Formula & System & Theory & C displacement from the ideal lattice site [Å] \\
\hline
bromellite (beryllium oxide) & C-for-Be substitution, charge -2, C relaxed off the site, like an interstitial beside a vacancy & DFT (r2SCAN) & 1.71 \\